DFT results

rhombohedral Mg3Au2 [R-3m] by r²SCAN -> volumetric mass density 7.792 g/cm³, average distance from each atom to its closest neighbor 2.765 Å, lattice parameter a 3.270 Å, cell parameter along the c axis 32.22 Å, ⟨d_NN⟩ (Mg site, 12-fold coordination) 3.098 Å
monoclinic HgAgLiSiS4 [Pc] by SevenNet-l3i5 (machine-learned potential) -> VRH shear modulus G 14.48 GPa, Young's modulus (Voigt–Reuss–Hill average) 38.92 GPa, Poisson's ratio from the Hill-averaged bulk and shear moduli 0.344, aggregate compressional wave velocity V_P 3.722 km s⁻¹, transverse wave speed c_T in a polycrystalline solid 1.815 km s⁻¹, Debye temperature (elastic) 215.7 K
tetragonal CsSiN [P4/nmm] by GGA-PBEsol -> relative permittivity ε_r (electronic contribution, averaged over directions) 3.750, directionally averaged long-wavelength refractive index 1.936, refractive index difference n_e − n_o 0.072
NaLiRaSnTe4 [I-4] by r²SCAN -> volume per atom 36.5 Å³/atom